First-principles data

Within DFT-r2SCAN, NbOI₂-structured NbOI₂ in the monolayer limit (biaxial strain of -1%, optimized from a polar starting geometry) (remark: not checked against measurements) is found to have a 2-dimensional stress along the metal–oxygen chain axis, positive when tensile of -1.03 N/m and a 2-dimensional stress along the halogen-bridged axis, positive when tensile of -0.78 N/m.